First-principles data

Compound & Symmetry & Theory & Result & experiment \\
\hline
Na2BeSiSe4 & C2/c & r²SCAN & electrons' distance to the next band at their edge 0.05 eV; holes' least distance to the next band, among the states near their edge 0.00 eV; hole mass in the lightest direction 0.70 mₑ; hole mass in the heaviest direction 48.87 mₑ; distance from the holes' edge to the other spin's 0.00 eV; holes' distance to the next band at their edge 0.03 eV & - \\
LiMg2AlS4 & Pmn21, no. 31 & r²SCAN & electrons' distance to the next band at their edge 0.75 eV; holes' least distance to the next band, among the states near their edge 0.00 eV; hole mass in the lightest direction 1.27 mₑ; hole mass in the heaviest direction 3.52 mₑ; distance from the holes' edge to the other spin's 0.00 eV; holes' distance to the next band at their edge 0.03 eV & - \\
ScSbO4 & I41md, no. 109 & r2SCAN+rVV10 & electrons' distance to the next band at their edge 1.79 eV; holes' least distance to the next band, among the states near their edge 0.34 eV; hole mass in the lightest direction 1.86 mₑ; hole mass in the heaviest direction 1.89 mₑ; distance from the holes' edge to the other spin's 0.00 eV; holes' distance to the next band at their edge 0.37 eV & - \\
Cs2Rb3Na2Ag8V5O20 & I222, no. 23 & r2SCAN+rVV10 & electrons' distance to the next band at their edge 0.18 eV; holes' least distance to the next band, among the states near their edge 0.13 eV; hole mass in the lightest direction 1.06 mₑ; hole mass in the heaviest direction 35.62 mₑ; distance from the holes' edge to the other spin's 0.00 eV; holes' distance to the next band at their edge 0.25 eV & - \\
perovskite CaSnO3 & - & r2SCAN+rVV10 & electrons' distance to the next band at their edge 2.67 eV; holes' least distance to the next band, among the states near their edge 0.00 eV; hole mass in the lightest direction 2.97 mₑ; hole mass in the heaviest direction 5.18 mₑ; distance from the holes' edge to the other spin's 0.00 eV; holes' distance to the next band at their edge 0.00 eV & - \\
perovskite YGaO3 & - & r²SCAN & electrons' distance to the next band at their edge 1.83 eV; holes' least distance to the next band, among the states near their edge 0.00 eV; hole mass in the lightest direction 2.32 mₑ; hole mass in the heaviest direction 7.42 mₑ; distance from the holes' edge to the other spin's 0.00 eV; holes' distance to the next band at their edge 0.07 eV & - \\
GeSi2O6 & Pnma & r2SCAN+rVV10 & electrons' distance to the next band at their edge 0.14 eV; holes' least distance to the next band, among the states near their edge 0.00 eV; hole mass in the lightest direction 1.24 mₑ; hole mass in the heaviest direction 3.92 mₑ; distance from the holes' edge to the other spin's 0.00 eV; holes' distance to the next band at their edge 0.06 eV & - \\
DyAlO3 & Pnma, no. 62 & r2SCAN+rVV10 & electrons' distance to the next band at their edge 0.30 eV; holes' least distance to the next band, among the states near their edge 0.00 eV; hole mass in the lightest direction 1.75 mₑ; hole mass in the heaviest direction 4.06 mₑ; distance from the holes' edge to the other spin's 0.00 eV; holes' distance to the next band at their edge 0.01 eV & - \\
AlSbO4 & I41md, no. 109 & r2SCAN+rVV10 & electrons' distance to the next band at their edge 2.39 eV; holes' least distance to the next band, among the states near their edge 0.62 eV; hole mass in the lightest direction 1.32 mₑ; hole mass in the heaviest direction 1.88 mₑ; distance from the holes' edge to the other spin's 0.00 eV; holes' distance to the next band at their edge 0.70 eV & - \\
InGeAsO6 & P312, no. 149 & r2SCAN+rVV10 & electrons' distance to the next band at their edge 4.05 eV; holes' least distance to the next band, among the states near their edge 0.04 eV; hole mass in the lightest direction 1.91 mₑ; hole mass in the heaviest direction 12.84 mₑ; distance from the holes' edge to the other spin's 0.00 eV; holes' distance to the next band at their edge 0.30 eV & - \\
Ba2Sr4Cd3Mo3O18 & P-3, no. 147 & r2SCAN+rVV10 & electrons' distance to the next band at their edge 0.10 eV; holes' least distance to the next band, among the states near their edge 0.01 eV; hole mass in the lightest direction 1.31 mₑ; hole mass in the heaviest direction 1.37 mₑ; distance from the holes' edge to the other spin's 0.00 eV; holes' distance to the next band at their edge 0.06 eV & - \\
15R-SiC & R3m, no. 160 & r²SCAN & electrons' distance to the next band at their edge 0.64 eV; holes' least distance to the next band, among the states near their edge 0.00 eV; hole mass in the lightest direction 1.04 mₑ; hole mass in the heaviest direction 1.55 mₑ; distance from the holes' edge to the other spin's 0.00 eV; holes' distance to the next band at their edge 0.00 eV & SiC (alpha, wurtzite, P63mc): hole mass = 1 m_e (300 K) \\
CsPrBr4 & P4/nbm & r2SCAN+rVV10 & electrons' distance to the next band at their edge 0.45 eV; holes' least distance to the next band, among the states near their edge 0.00 eV; hole mass in the lightest direction 1.90 mₑ; distance from the holes' edge to the other spin's 0.00 eV; holes' distance to the next band at their edge 0.00 eV & - \\
wurtzite MgS & - & r²SCAN & electrons' distance to the next band at their edge 1.27 eV; holes' least distance to the next band, among the states near their edge 0.03 eV; hole mass in the lightest direction 0.59 mₑ; hole mass in the heaviest direction 3.30 mₑ; distance from the holes' edge to the other spin's 0.00 eV; holes' distance to the next band at their edge 0.12 eV & - \\
InVI3 & Cmcm, no. 63 & r2SCAN+rVV10 & electrons' distance to the next band at their edge 0.40 eV; holes' least distance to the next band, among the states near their edge 0.00 eV; hole mass in the lightest direction 1.19 mₑ; hole mass in the heaviest direction 3.33 mₑ; distance from the holes' edge to the other spin's 0.78 eV; holes' distance to the next band at their edge 0.24 eV & - \\
Zn3Be10S13 & P63, no. 173 & r²SCAN & electrons' distance to the next band at their edge 0.06 eV; holes' least distance to the next band, among the states near their edge 0.00 eV; hole mass in the lightest direction 0.94 mₑ; hole mass in the heaviest direction 1.50 mₑ; distance from the holes' edge to the other spin's 0.00 eV; holes' distance to the next band at their edge 0.00 eV & - \\
Rb4Bi2Si2O7(CO3)2 & C2, no. 5 & r2SCAN+rVV10 & electrons' distance to the next band at their edge 0.35 eV; holes' least distance to the next band, among the states near their edge 0.06 eV; hole mass in the lightest direction 2.29 mₑ; distance from the holes' edge to the other spin's 0.00 eV; holes' distance to the next band at their edge 0.07 eV & - \\
Hf2TiSnO8 & P2, no. 3 & r2SCAN+rVV10 & electrons' distance to the next band at their edge 0.45 eV; holes' least distance to the next band, among the states near their edge 0.01 eV; hole mass in the lightest direction 3.02 mₑ; hole mass in the heaviest direction 7.51 mₑ; distance from the holes' edge to the other spin's 0.00 eV; holes' distance to the next band at their edge 0.05 eV & - \\
K4Bi2Si2O7(CO3)2 & R-3m, no. 166 & r2SCAN+rVV10 & electrons' distance to the next band at their edge 0.46 eV; holes' least distance to the next band, among the states near their edge 0.10 eV; hole mass in the lightest direction 2.10 mₑ; distance from the holes' edge to the other spin's 0.00 eV; holes' distance to the next band at their edge 0.10 eV & - \\
beta-KrF2 & - & r2SCAN+rVV10 & electrons' distance to the next band at their edge 0.84 eV; holes' least distance to the next band, among the states near their edge 0.74 eV; hole mass in the lightest direction 1.29 mₑ; hole mass in the heaviest direction 3.43 mₑ; distance from the holes' edge to the other spin's 0.00 eV; holes' distance to the next band at their edge 1.05 eV & - \\
LiCuBeAl2S5 & P21, no. 4 & r²SCAN & electrons' distance to the next band at their edge 0.04 eV; holes' least distance to the next band, among the states near their edge 0.03 eV; hole mass in the lightest direction 1.22 mₑ; distance from the holes' edge to the other spin's 0.00 eV; holes' distance to the next band at their edge 0.06 eV & - \\
Mg2SiO4 & Fd-3m & r²SCAN & electrons' distance to the next band at their edge 1.93 eV; holes' least distance to the next band, among the states near their edge 0.00 eV; hole mass in the lightest direction 4.23 mₑ; hole mass in the heaviest direction 4.23 mₑ; distance from the holes' edge to the other spin's 0.00 eV; holes' distance to the next band at their edge 0.06 eV & - \\
NaDyO2 & Fd-3m & r2SCAN+rVV10 & electrons' distance to the next band at their edge 0.00 eV; holes' least distance to the next band, among the states near their edge 0.00 eV; hole mass in the lightest direction 4.73 mₑ; hole mass in the heaviest direction 4.73 mₑ; distance from the holes' edge to the other spin's 0.00 eV; holes' distance to the next band at their edge 0.00 eV & - \\
wurtzite BeSe & P63mc & r2SCAN+rVV10 & electrons' distance to the next band at their edge 4.82 eV; holes' least distance to the next band, among the states near their edge 0.00 eV; hole mass in the lightest direction 0.70 mₑ; hole mass in the heaviest direction 1.15 mₑ; distance from the holes' edge to the other spin's 0.00 eV; holes' distance to the next band at their edge 0.00 eV & - \\
KTbCl4 & P4/nbm, no. 125 & r2SCAN+rVV10 & electrons' distance to the next band at their edge 0.58 eV; holes' least distance to the next band, among the states near their edge 0.00 eV; hole mass in the lightest direction 2.30 mₑ; distance from the holes' edge to the other spin's 0.00 eV; holes' distance to the next band at their edge 0.00 eV & - \\
BiTiSbO6 & P312 & r2SCAN+rVV10 & electrons' distance to the next band at their edge 0.69 eV; holes' least distance to the next band, among the states near their edge 1.25 eV; hole mass in the lightest direction 0.53 mₑ; hole mass in the heaviest direction 0.79 mₑ; distance from the holes' edge to the other spin's 0.00 eV; holes' distance to the next band at their edge 1.34 eV & - \\
rhombohedral Zn2GeO4 & - & r2SCAN+rVV10 & electrons' distance to the next band at their edge 2.89 eV; holes' least distance to the next band, among the states near their edge 0.00 eV; hole mass in the lightest direction 2.37 mₑ; hole mass in the heaviest direction 18.87 mₑ; distance from the holes' edge to the other spin's 0.00 eV; holes' distance to the next band at their edge 0.04 eV & - \\
Ga3Al2O6(AsO4) & R-3 & r2SCAN+rVV10 & electrons' distance to the next band at their edge 1.18 eV; holes' least distance to the next band, among the states near their edge 0.45 eV; hole mass in the lightest direction 4.21 mₑ; distance from the holes' edge to the other spin's 0.00 eV; holes' distance to the next band at their edge 0.88 eV & - \\
ZnBeS2 & Pmc21, no. 26 & r²SCAN & electrons' distance to the next band at their edge 0.68 eV; holes' least distance to the next band, among the states near their edge 0.12 eV; hole mass in the lightest direction 0.36 mₑ; hole mass in the heaviest direction 1.76 mₑ; distance from the holes' edge to the other spin's 0.00 eV; holes' distance to the next band at their edge 0.19 eV & - \\
CsPrTe2 & R-3m, no. 166 & r2SCAN+rVV10 & electrons' distance to the next band at their edge 2.18 eV; holes' least distance to the next band, among the states near their edge 0.00 eV; hole mass in the lightest direction 0.41 mₑ; hole mass in the heaviest direction 2.42 mₑ; distance from the holes' edge to the other spin's 0.00 eV; holes' distance to the next band at their edge 0.00 eV & - \\
AsSe2 & C2 & r²SCAN & electrons' distance to the next band at their edge 0.26 eV; holes' least distance to the next band, among the states near their edge 0.10 eV; hole mass in the lightest direction 0.19 mₑ; hole mass in the heaviest direction 20.24 mₑ; distance from the holes' edge to the other spin's 0.00 eV; holes' distance to the next band at their edge 0.18 eV & - \\
LiZnSnSbO6 & Pnn2, no. 34 & r2SCAN+rVV10 & electrons' distance to the next band at their edge 2.93 eV; holes' least distance to the next band, among the states near their edge 0.00 eV; hole mass in the lightest direction 4.00 mₑ; hole mass in the heaviest direction 14.89 mₑ; distance from the holes' edge to the other spin's 0.00 eV; holes' distance to the next band at their edge 0.06 eV & - \\